rev-vdW-DF2 predicts that the reaction CHCHCCHO* → CHCHCCO* + H* on Ir(111) (remark: not checked against measurements) has a reaction energy E_rxn, non-interacting separate adsorbates of -0.08 eV.

rev-vdW-DF2//r2SCAN+rVV10 gives the reaction BH3(g) → BH2* + H* (dissociative adsorption) at two neighbouring atoms of a step's edge (bare Si and bare Si) on 4H-SiC(000-1) with single-bilayer steps and hydrogen passivation everywhere but the reaction site (2.62 nm² cell) (remark: not checked against measurements; a structure isn't fully relaxed; its electronic state is in doubt) a reaction energy relative to the separated reactants of -2.62 eV.

RPBE//rev-vdW-DF2 predicts that the reaction CH2NH2* → CH2NH* + H* on Al/Co-terminated CoAl(110) (remark: not checked against measurements) has a reaction energy E_rxn, non-interacting separate adsorbates of -0.62 eV.

optB88-vdW//rev-vdW-DF2 gives the reaction RhCp(CO)* → Rh(Cp)* + CO* on Al/Rh-terminated RhAl(110) (remark: this method puts whole depositions too far uphill) a reaction energy E_rxn, non-interacting separate adsorbates of -0.05 eV.